{"compound": "initially bare Si0.5Ge0.5(100), with buckled dimers (p(2×2)), after adsorbing 13.1 F per nm²", "system": "1.23 nm² cell", "method": "HSE06//r2SCAN+rVV10", "remark": "a rebuilt layer, which a real surface needn't reach; one random arrangement of the alloy; r2SCAN+rVV10 missed its lab check on level shifts", "valence band edge of the top half of the slab, referenced to the vacuum level [eV]": -6.71, "vacuum-referenced CBM projected on the upper half of the slab [eV]": -5.44}
{"compound": "amorphous Ta2O5 with 4.7 OH per nm²", "system": "reaction O-H* + Ru(tmm)(CO)3 → O-Ru(CO)3(tmm·H)* (Ru(tmm)(CO)3 = tricarbonyl(trimethylenemethane)ruthenium) at a full inhibitor layer of bis(dimethylamino)dimethylsilane (bound by SiMe2(NMe2)2 + H* → SiC4H12N* + C2H7N; 3.1 per nm²), less one molecule per cell,, 1.27 nm² cell", "method": "optB88-vdW//r2SCAN+rVV10", "remark": "not checked against measurements; from a constrained structure, not a true saddle; one patch of a glass that a learned potential made; the slab has a lower form", "ETS relative to the separated reactants [eV]": 0.48, "activation energy from the adsorbed state [eV]": 1.17, "increase in TS energy caused by the inhibitor, relative to the uninhibited surface, each at its best site [eV]": 0.41}
{"compound": "tetragonal Si3W5", "space_group": "I4/mcm", "system": "native W interstitial", "method": "RPBE", "remark": "not checked against measurements; its lowest form is W on Si's site plus Si interstitial", "effective defect formation energy in the stoichiometric compound at 300 °C [eV]": 4.72, "binding energy of the complex for W on Si's site and Si interstitial (positive means attraction) [eV]": 0.72}
{"compound": "tetragonal (P42/nmc) HfO2 with N on 3.12% of the anion sites and F on 3.12% of the anion sites", "system": "no applied stress or strain, modeled with a Hf32O60N2F2 cell", "method": "GGA-PBEsol", "remark": "the same calculation in r2SCAN+rVV10 missed its lab check; the tetragonal cell is distorted, and is tetragonal only on average", "mean static dielectric constant at fixed strain": 29.6, "smallest eigenvalue of the static εr tensor at zero strain change": 20.4, "intermediate principal clamped static permittivity ε^S": 32.8, "greatest principal value of the static relative permittivity tensor at zero strain change": 35.7}
{"compound": "cubic HfN", "space_group": "Fm-3m", "system": "1/2[1-10](110) slip, ε∥ = −2% (biaxial, in-plane, tension positive)", "method": "r2SCAN meta-GGA", "Burgers vector magnitude of the slip [Å]": 3.136}
{"compound": "tetragonal (P42/nmc) HfO2 with Gd on 12.5% of the cation sites, Ti on 6.25% of the cation sites and compensating vacancies on 3.12% of the O sites", "system": "stress-free, one quasi-random Hf26Gd4Ti2O62 cell", "method": "r2SCAN+rVV10", "remark": "the tetragonal cell is distorted, and is tetragonal only on average; nearer to cubic than to tetragonal", "effective coordination number of O": 3.4, "mean interatomic distance from O to its bonded neighbors [Å]": 2.136}
{"compound": "a Si dangling bond (backed by three Si) near the interface of Si2N2O on Si(001)", "system": "1.0 Å into the Si from interface 2, total charge 0, reaction: Si-H + H2O → Si-OH + H2", "method": "r2SCAN meta-GGA", "remark": "one path at one site in one model; the bonds that change differ from those named; only H's modes are counted; not checked against measurements", "ΔE_ZPE‡ (forward, H) [eV]": -0.147, "zero-point energy correction to the forward activation energy, with deuterium [eV]": -0.104, "ZPE correction to the reverse activation energy (H) [eV]": -0.037, "change in reverse barrier height due to zero-point energy, D case [eV]": -0.027, "change in reaction energy due to zero-point energy, for hydrogen [eV]": -0.110, "difference in zero-point energy between products and reactants, with deuterium [eV]": -0.078}
{"compound": "orthorhombic Al2Ti", "space_group": "Cmmm", "system": "vacancy-mediated Al self-diffusion jump, 2b → 2d atomic hop of 2.8 Å on the aluminum sublattice, vector (0.5, 0, 0.5) in the a, b, c basis, axes chosen so that a < b", "method": "r2SCAN + a wind-force scattering model", "remark": "this method missed its lab check; the scattering model may not suit this case; its sign is often wrong in transition metals", "electron-wind parameter K = ρZ_wind for I ∥ jump vector, counted negative when the wind drives the atom along the electron flow [uOhm cm]": -115, "electron-wind coefficient K = Z*_wind ρ for current along a (negative for a push along the electron flow) [uOhm cm]": -175, "electron-wind coefficient K = Z*_wind ρ for current along c (negative for a push along the electron flow) [uOhm cm]": -56}
{"compound": "4H-CSi", "system": "substitutional Re impurity at the Si site, Si_k site, net magnetic moment 1 μB when the charge is +2 and 2 μB when it is +1", "method": "HSE06 hybrid DFT", "remark": "such barriers missed their lab check, and real ones can be far lower", "hole capture barrier Eb (classical, CCD, initial charge state q = +1) [eV]": 0.01, "Marcus-theory energy barrier to hole capture, initial charge +1 [eV]": 0.01}
{"compound": "In-Ga-Zn oxide (amorphous, 3:1:2 metal atomic ratio)", "system": "O atom (bonded to 2 In and 1 Ga; 2.96 Å from the defect) at an O vacancy holding two H (charge +2; as one H on metal and a hydroxyl; the missing O was bonded to 4 In; nearest metals In at 2.0 Å, In at 2.2 Å, In at 2.3 Å, In at 2.5 Å and Ga at 3.5 Å)", "method": "r2SCAN meta-GGA", "remark": "such values missed their lab check; a learned potential made the glass; includes a lasting rearrangement of the glass", "¹⁷O quadrupole coupling C_Q (eQV_zz/h) [MHz]": 4.54, "electric-field-gradient (EFG) asymmetry η": 0.20}
{"compound": "a free-standing (001) film of 6 cation layers cut from polar orthorhombic (Pca21) HfO2", "system": "polar axis c, 1×2 cell, with 1 × (F⁻ added on the positive face and O replaced by F on the negative face) per 52 Å² cell", "method": "one-shot HSE06 on r2SCAN+rVV10 orbitals and geometries", "remark": "this method missed its lab check; the k-mesh can miss a band edge", "bulk-referenced ionization potential of the positively polarized surface [eV]": 9.05, "depth of the bulk valence band maximum below the vacuum level of the negative polar face [eV]": 9.30}
{"compound": "antipolar Pbca phase of ZrO2 with Y and Nb substituted on 6.25% and 6.25% of the cation sites, respectively", "system": "fully relaxed, single Zr28Y2Nb2O64 SQS", "method": "r2SCAN+rVV10", "average Bader charge per Y atom [e]": 2.25, "average Bader charge per Zr atom [e]": 2.69, "average Bader charge per Nb atom [e]": 2.88, "average Bader charge per O atom [e]": -1.34}
{"compound": "10-cation-layer free-standing (11-20) slab of hexagonal wurtzite ZnO (P63mc)", "system": "uncapped, biaxial strain: -2%", "method": "r2SCAN+rVV10", "remark": "this method missed its lab check", "deviation of the cation interplanar spacing d_1,2 from its bulk value (planes indexed from the surface, averaged over the two film surfaces) [%]": -15.3, "deviation of the cation interplanar spacing d_2,3 from its bulk value (planes indexed from the surface, averaged over the two film surfaces) [%]": 3.9, "deviation of the cation interplanar spacing d_3,4 from its bulk value (planes indexed from the surface, averaged over the two film surfaces) [%]": -1.6, "deviation of the cation interplanar spacing d_4,5 from its bulk value (planes indexed from the surface, averaged over the two film surfaces) [%]": 0.9, "deviation of the cation interplanar spacing d_5,6 from its bulk value (planes indexed from the surface, averaged over the two film surfaces) [%]": -0.6}
{"compound": "cubic AlCo", "space_group": "Pm-3m", "system": "one F atom captured by the Co monovacancy, F coordinated by 1 Co and 4 Al", "method": "r2SCAN meta-GGA", "remark": "run without spin, though r2SCAN would give the crystal moments", "d_min(F-Co) [Å]": 2.03, "d_min(F-Al) [Å]": 2.09, "distance from F to the nearest ideal Co lattice site (vacant) [Å]": 0.95}
{"compound": "gas-phase dissociation NEtMe2 → NMe2 + C2H5", "system": "parent molecule: ethyldimethylamine", "method": "B2GP-PLYP-D3(BJ)//ωB97X-D3(BJ)", "remark": "not checked against measurements", "bond dissociation energy at 0 K [eV]": 3.18}
{"compound": "antipolar orthorhombic (Pbca) ZrO2 with Y on 6.25% of the cation sites, Ti on 3.12% of the cation sites and compensating vacancies on 1.56% of the O sites", "system": "stress-free, one quasi-random Zr29Y2TiO63 cell", "method": "HSE06 on r2SCAN+rVV10 geometries", "remark": "not checked against measurements", "calculated VBM–CBM gap (counting any defect levels) [eV]": 4.87}
{"compound": "a-InGaO (In:Ga = 3:1)", "system": "O atom (bonded to 3 In; 1.88 Å from the defect) at interstitial H (charge +1; as a hydroxyl; nearest metals Ga at 2.4 Å, In at 2.5 Å, Ga at 2.5 Å, In at 2.6 Å and In at 3.3 Å)", "method": "r2SCAN meta-GGA", "remark": "such values missed their lab check; a learned potential made the glass", "¹⁷O quadrupole coupling C_Q (eQV_zz/h) [MHz]": 3.95, "electric-field-gradient (EFG) asymmetry η": 0.74}
{"compound": "gaseous LaCl2", "system": "name: lanthanum dichloride", "method": "ωB97M-V//ωB97X-D3(BJ)", "remark": "not checked against measurements", "adiabatic ionisation potential (AIP) [eV]": 5.86, "EA (vertical) [eV]": 1.21, "adiabatic electron affinity [eV]": 1.28, "first VDE of the corresponding monoanion [eV]": 1.34}
{"compound": "migration of one CH3CH(CH2)CH3 group from surface-bound Al(CH3CH(CH2)CH3)3F to surface-bound TaF4 to produce Al(CH3CH(CH2)CH3)2F* and Ta(CH3CH(CH2)CH3)F4* on the Al-terminated Al3Ta(110) slab", "method": "r2SCAN+rVV10//rev-vdW-DF2", "remark": "the same calculation in rev-vdW-DF2 missed its lab check; the barrier may be too low, as DFT didn't follow the whole path", "ΔE‡ from the separately adsorbed reactants [eV]": 1.29}
{"compound": "F-covered monoclinic ZrO2(-111), 18.0 F atoms/nm²", "system": "reaction Zr* + 4 F* + HI(g) → Zr vacancy + ZrF3I(g) + HF(g) at a top Zr atom (originally bonded to already come out onto the surface, 6.4 Å from its site, and has 6 F), with surface reconstruction, 1.33 nm² surface cell", "method": "RPBE//r2SCAN+rVV10", "remark": "r2SCAN+rVV10 missed its lab check on which materials etch; the surface has many rebuilt forms, and lower ones may exist; the surface is metastable, as it has a lower form", "overall reaction energy per atom removed [eV]": 1.26}
{"compound": "gas-phase protolysis Rh(Me-amd)(CO)2 + HCl → RhCl(CO)2 + HMe-amd", "system": "HMe-amd: N,N'-dimethylacetamidine, Me-amd: N,N'-dimethylacetamidinate", "method": "ωB97M-V//ωB97X-D3(BJ)", "remark": "this method missed its lab check on transition metals' reaction enthalpies", "H(products) − H(reactants) at 298 K [kJ/mol]": 43.8, "reaction Gibbs free energy (T = 100 °C, p = 1 bar) [kJ/mol]": 26.4, "reaction Gibbs free energy (T = 200 °C, p = 1 bar) [kJ/mol]": 20.9, "reaction Gibbs free energy (T = 300 °C, p = 1 bar) [kJ/mol]": 15.4, "reaction Gibbs free energy (T = 400 °C, p = 1 bar) [kJ/mol]": 9.9}
{"compound": "the reaction MoBr4(g) + 8 SiH3Cl(g) → MoSi2(s) + 2 SiBr2(g) + 4 SiCl2(g) + 12 H2(g)", "method": "r2SCAN+rVV10//rev-vdW-DF2", "remark": "this method missed its lab check, putting depositions too far uphill", "reaction energy (electronic) [eV]": 6.16, "reaction Gibbs energy at 200 °C with all gaseous species at partial pressures of 1 bar [eV]": 0.42, "reaction Gibbs energy at 300 °C with all gaseous species at partial pressures of 1 bar [eV]": -0.63, "reaction Gibbs energy at 400 °C with all gaseous species at partial pressures of 1 bar [eV]": -1.71}
{"compound": "amorphous form of In2O3", "system": "O atom (bonded to 4 In; 3.01 Å from the defect) at an O vacancy holding one H (charge -1; as H on metal; the missing O was bonded to 3 In; nearest metals In at 2.1 Å, In at 2.4 Å, In at 2.5 Å, In at 3.2 Å and In at 3.6 Å)", "method": "r2SCAN meta-GGA", "remark": "such values missed their lab check; a learned potential made the glass; it may ionize in a larger cell; metals trap two of the electrons, and in HSE06 such forms are almost never as stable as charge +1; includes a lasting rearrangement of the glass", "¹⁷O quadrupole coupling C_Q (eQV_zz/h) [MHz]": -3.10, "electric-field-gradient (EFG) asymmetry η": 0.44}
{"compound": "non-crystalline Si3N4 with 4.3 surface NH2 and 4.3 surface NH per square nanometer", "system": "reaction [C2F3O2]* + Ru(tmm)(CO)3 → [C2F3O2]Ru(tmm)(CO)2* + CO (Ru(tmm)(CO)3 = tricarbonyl(trimethylenemethane)ruthenium) at a full inhibitor layer of CF3COOH (bound by CF3COOH + NH2* → C2O2F3* + NH3; 3.4 per nm²), 1.16 nm² slab cell, gas phase at 10 Pa", "method": "transition-state theory on optB88-vdW//r2SCAN+rVV10", "remark": "not checked against measurements; an unconfirmed saddle; its edge-sharing tetrahedra may be unusually reactive; one patch of a glass that a learned potential made; the slab has a lower form; with estimated vibrations", "log10 of the site-normalised net rate (s⁻¹) at 150 °C, parallel reactions not considered": -12.4, "log10 of the site-normalised net rate (s⁻¹) at 250 °C, parallel reactions not considered": -10.1, "log10 of the site-normalised net rate (s⁻¹) at 350 °C, parallel reactions not considered": -8.5}